Calculated properties

- hexagonal Rh<sub>6</sub>La<sub>2</sub>As<sub>3</sub> [P-62m, no. 189]: r2SCAN ρλ along the worst axis 79.2 ×10⁻¹⁶ Ω m², current spin polarization 59 %
- rhombohedral Sn<sub>4</sub>Au<sub>2</sub>Pd [R-3m, no. 166]: r2SCAN ρλ along the worst axis 15.3 ×10⁻¹⁶ Ω m²
- MgZr5P6 [C2/m]: r2SCAN ρλ along the worst axis 23.4 ×10⁻¹⁶ Ω m²
- Y2MnNi4Ge3 [No. 115]: r2SCAN ρλ along the worst axis 55.0 ×10⁻¹⁶ Ω m²